Simulation summary

1. 4H-SiC (space group P6₃mc), defect pair of substitutional sulfur on the carbon site and substitutional oxygen on the carbon site, 4H polytype, charge +1, spin 1/2, on the hexagonal site of C and the hexagonal site of C, about C1 symmetry, nucleus: C with 4 Si at 1.88 to 1.89 Å, 4.73 Å from the atom with the most spin: PBEsol on HSE06 geometries (remark: probably depends on the cell's size; sensitive to the k-mesh; rough, as it's sensitive to the k-mesh) isotropic ¹³C hyperfine coupling a 34.7 MHz, axial ¹³C hyperfine coupling b (A∥ = a + 2b) 0.29 MHz
2. cubic diamond (C), defect pair of magnesium on a lattice site and germanium on a lattice site, charge +1, spin 1/2, about Cs symmetry, nucleus: C with 4 C at 1.48 to 1.57 Å, 1.48 Å from the atom with the most spin, mean of 2 alike: r2SCAN on HSE06 geometries (remark: in a test radical the isotropic part was over 25% off the all-electron value) isotropic ¹³C hyperfine coupling a -10.7 MHz, axial ¹³C hyperfine coupling b (A∥ = a + 2b) 2.61 MHz